Calculated properties

With r2SCAN, we obtain for a neutral missing Si atom (VSi) (site 2 of 6) in SnSi6 (C2/m, no. 12) (periodic cell with 42 atoms) a mean outward shift of the defect site's first shell of neighbours of -0.500 Å and a largest shift of a host atom of 1.581 Å.